Calculated properties

crystal	symmetry	functional	lattice constant a [Å]	density [g/cm³]	mean distance to the nearest neighbour [Å]	shortest distance between two atoms [Å]
cubic CrSbSe	P2_13, cubic	r2SCAN	6.403	6.396	2.613	2.602